Simulation summary

Within HSE06 on r2SCAN geometries, a Zn atom (bonded to 4 O; 3.82 Å from the defect) at an O vacancy (charge 0; the missing O was bonded to 1 In and 3 Zn; nearest metals Zn at 1.6 Å, Zn at 1.8 Å, In at 1.9 Å, Zn at 3.1 Å and Zn at 3.2 Å) in amorphous In-Zn-O with In:Zn = 1:3 (remark: such values missed their lab check; a learned potential made the glass; it may ionize in a larger cell) is found to have a C_Q(⁶⁷Zn) of -17.5 MHz.

A Zn atom (bonded to 4 O; 3.36 Å from the defect) at interstitial H (charge -1; as H on metal; nearest metals Zn at 1.6 Å, Zn at 1.8 Å, Zn at 1.9 Å, Zn at 3.3 Å and Zn at 3.4 Å) in amorphous Ga-Zn-O with Ga:Zn = 1:5 was studied in HSE06 on r2SCAN geometries (remark: such values missed their lab check; a learned potential made the glass; usually not the lowest form at this charge), where its C_Q(⁶⁷Zn) equals -7.7 MHz.

A Zn atom (bonded to 4 O at 1.97 to 2.07 Å) in amorphous In-Zn-O with In:Zn = 2:1 (no defects, quench #2) was studied in r2SCAN with semicore states (remark: such values missed their lab check; a learned potential made the glass), where its C_Q(⁶⁷Zn) equals -18.8 MHz.

Within LAK on r2SCAN geometries, a Zn atom (bonded to 4 O at 1.92 to 1.97 Å) in InGaZnO$_{4}$ (amorphous, quench rate = 270 K/ps) (no defects, quench #2) (remark: such values missed their lab check; a learned potential made the glass; the sign means little, as η is near 1) is found to have a C_Q(⁶⁷Zn) of 14.8 MHz.

Within r2SCAN with semicore states, a Zn atom (bonded to 4 O at 1.88 to 2.03 Å) in amorphous In-Zn-O with In:Zn = 1:2 (no defects, quench #2) (remark: such values missed their lab check; a learned potential made the glass; the sign means little, as η is near 1) is found to have a C_Q(⁶⁷Zn) of -23.4 MHz.

Within HSE06 on r2SCAN geometries, a Zn atom (bonded to 4 O; 3.73 Å from the defect) at interstitial H (charge -1; as H on metal; nearest metals In at 1.8 Å, In at 2.3 Å, In at 2.4 Å, Zn at 2.7 Å and In at 3.4 Å) in amorphous In-Ga-Zn-O (In:Ga:Zn = 5:1:3) (remark: such values missed their lab check; a learned potential made the glass; usually not the lowest form at this charge; includes a lasting rearrangement of the glass) is found to have a C_Q(⁶⁷Zn) of 18.6 MHz.

Within LAK on r2SCAN geometries, a Zn atom (bonded to 4 O; 3.41 Å from the defect) at an O vacancy (charge 0; the missing O was bonded to 3 Ga; nearest metals Ga at 1.6 Å, Ga at 1.6 Å, Ga at 2.4 Å, Ga at 3.2 Å and Zn at 3.4 Å) in amorphous In-Ga-Zn-O (In:Ga:Zn = 1:2:1) (remark: such values missed their lab check; a learned potential made the glass) is found to have a C_Q(⁶⁷Zn) of -14.6 MHz.

Within LAK on r2SCAN geometries, a Zn atom (bonded to 3 O; to 4 O without the defect; 1.73 Å from the defect) at an O vacancy (charge 0; the missing O was bonded to 1 In and 3 Zn; nearest metals In at 1.7 Å, Zn at 1.7 Å, Zn at 1.7 Å, Zn at 2.6 Å and Zn at 3.3 Å) in amorphous In-Zn-O with In:Zn = 1:1 (remark: such values missed their lab check; a learned potential made the glass) is found to have a C_Q(⁶⁷Zn) of 19.7 MHz.

Within LAK on r2SCAN geometries, a Zn atom (bonded to 3 O; to 4 O without the defect; 2.80 Å from the defect) at an O vacancy holding two H (charge +2; as one H on metal and a hydroxyl; the missing O was bonded to 1 Ga and 3 Zn; nearest metals Ga at 1.9 Å, Zn at 1.9 Å, Zn at 2.1 Å, Zn at 2.8 Å and Zn at 3.3 Å) in amorphous Ga-Zn-O with Ga:Zn = 1:2 (remark: such values missed their lab check; a learned potential made the glass; the sign means little, as η is near 1) is found to have a C_Q(⁶⁷Zn) of 43.2 MHz.

A Zn atom (bonded to 4 O; 3.91 Å from the defect) at an O vacancy holding one H (charge -1; as H on metal; the missing O was bonded to 3 In; nearest metals In at 2.1 Å, In at 2.1 Å, In at 2.3 Å, In at 3.5 Å and Zn at 3.5 Å) in amorphous In-Zn-O with In:Zn = 1:5 was studied in HSE06 on r2SCAN geometries (remark: such values missed their lab check; a learned potential made the glass; it may ionize in a larger cell; metals trap two of the electrons, and in HSE06 such forms are almost never as stable as charge +1), where its C_Q(⁶⁷Zn) equals -19.0 MHz.

Within r2SCAN with semicore states, a Zn atom (bonded to 4 O at 1.89 to 1.99 Å) (the lower in coupling of 2 such) in amorphous In-Ga-Zn oxide (In:Ga:Zn = 5:1:6) (defect-free, quenched sample 3) (remark: such values missed their lab check; a learned potential made the glass) is found to have a C_Q(⁶⁷Zn) of -18.1 MHz.

Within LAK on r2SCAN geometries, a Zn atom (bonded to 5 O; 2.75 Å from the defect) at interstitial H (charge +1; as a hydroxyl; nearest metals In at 2.5 Å, In at 2.7 Å, In at 2.7 Å, In at 2.7 Å and Zn at 2.7 Å) in amorphous In-Ga-Zn oxide (In:Ga:Zn = 2:2:1) (remark: such values missed their lab check; a learned potential made the glass; includes a lasting rearrangement of the glass) is found to have a C_Q(⁶⁷Zn) of -14.3 MHz.

Within r²SCAN, a Zn atom (bonded to 4 O; 2.37 Å from the defect) at interstitial H (charge -1; as a hydroxyl; nearest metals Zn at 2.4 Å, Zn at 2.5 Å, In at 2.7 Å, In at 2.7 Å and In at 3.5 Å) in amorphous In-Zn oxide (In:Zn = 5:1) (remark: such values missed their lab check; a learned potential made the glass; it may ionize in a larger cell; metals trap two of the electrons, and in HSE06 such forms are almost never as stable as charge +1; includes a lasting rearrangement of the glass) is found to have a C_Q(⁶⁷Zn) of -15.1 MHz and an EFG tensor asymmetry of 0.49.

Within LAK on r2SCAN geometries, a Zn atom (bonded to 4 O at 1.90 to 2.03 Å) (the higher in coupling of 2 such) in amorphous In-Ga-Zn oxide (In:Ga:Zn = 1:1:4) (defect-free, quenched sample 3) (remark: such values missed their lab check; a learned potential made the glass) is found to have a C_Q(⁶⁷Zn) of 20.0 MHz.

A Zn atom (neighbours O at 1.91, 1.94 and 2.03 Å; H at 1.64 Å; nearest metal Zn at 2.99 Å; 1.64 Å from the defect) at an O vacancy holding one H (charge -1; as H on metal; the missing O was bonded to 2 Ga and 2 Zn; nearest metals Ga at 1.3 Å, Zn at 1.8 Å, Zn at 2.1 Å, Zn at 3.2 Å and Zn at 3.4 Å) in amorphous Ga-Zn-O with Ga:Zn = 1:1 was studied in r²SCAN (remark: such values missed their lab check; a learned potential made the glass; metals trap two of the electrons, and in HSE06 such forms are almost never as stable as charge +1), where its C_Q(⁶⁷Zn) equals 16.4 MHz and its EFG tensor asymmetry equals 0.82.

Within LAK on r2SCAN geometries, a Zn atom (bonded to 4 O; 3.76 Å from the defect) at interstitial H (charge +1; as a hydroxyl; nearest metals Zn at 2.5 Å, In at 2.5 Å, Zn at 2.7 Å, In at 2.8 Å and Ga at 3.5 Å) in amorphous In-Ga-Zn oxide (In:Ga:Zn = 3:1:2) (remark: such values missed their lab check; a learned potential made the glass; includes a lasting rearrangement of the glass) is found to have a C_Q(⁶⁷Zn) of -15.4 MHz.

A Zn atom (bonded to 5 O; 3.90 Å from the defect) at interstitial H (charge -1; as H on metal; nearest metals Zn at 1.6 Å, Zn at 1.7 Å, In at 2.9 Å, In at 3.1 Å and Zn at 3.3 Å) in amorphous In-Ga-Zn oxide (In:Ga:Zn = 2:1:3) was studied in LAK on r2SCAN geometries (remark: such values missed their lab check; a learned potential made the glass; usually not the lowest form at this charge), where its C_Q(⁶⁷Zn) equals 19.9 MHz.

A Zn atom (bonded to 4 O; to 5 O without the defect; 1.90 Å from the defect) at an O vacancy (charge 0; the missing O was bonded to 3 In and 1 Zn; nearest metals Zn at 1.9 Å, In at 2.0 Å, In at 2.1 Å, In at 2.3 Å and In at 3.7 Å) in amorphous In-Ga-Zn-O (In:Ga:Zn = 4:1:1) was studied in HSE06 on r2SCAN geometries (remark: such values missed their lab check; a learned potential made the glass; it may ionize in a larger cell; the sign means little, as η is near 1), where its C_Q(⁶⁷Zn) equals 24.8 MHz.

Within r²SCAN, a Zn atom (bonded to 4 O; 3.61 Å from the defect) at an O vacancy holding one H (charge -1; as H on metal; the missing O was bonded to 1 In, 1 Ga and 2 Zn; nearest metals Ga at 1.5 Å, Zn at 1.9 Å, Zn at 2.6 Å, In at 2.7 Å and Ga at 3.6 Å) in amorphous In-Ga-Zn-O (In:Ga:Zn = 1:3:2) (remark: such values missed their lab check; a learned potential made the glass; it may ionize in a larger cell; metals trap two of the electrons, and in HSE06 such forms are almost never as stable as charge +1) is found to have a C_Q(⁶⁷Zn) of -22.5 MHz and an EFG tensor asymmetry of 0.69.

Within r2SCAN with semicore states, a Zn atom (bonded to 4 O at 1.92 to 2.06 Å) in amorphous In-Ga-Zn-O (In:Ga:Zn = 2:3:1) (no defects, quench #1) (remark: such values missed their lab check; a learned potential made the glass) is found to have a C_Q(⁶⁷Zn) of -18.9 MHz.

Within r²SCAN, a Zn atom (bonded to 4 O; 3.99 Å from the defect) at interstitial H (charge -1; as a hydroxyl; nearest metals Zn at 2.6 Å, Zn at 2.6 Å, Ga at 2.6 Å, Ga at 2.6 Å and In at 2.9 Å) in amorphous In-Ga-Zn-O (In:Ga:Zn = 1:1:2) (remark: such values missed their lab check; a learned potential made the glass; metals trap two of the electrons, and in HSE06 such forms are almost never as stable as charge +1; includes a lasting rearrangement of the glass) is found to have a C_Q(⁶⁷Zn) of 27.1 MHz and an EFG tensor asymmetry of 0.07.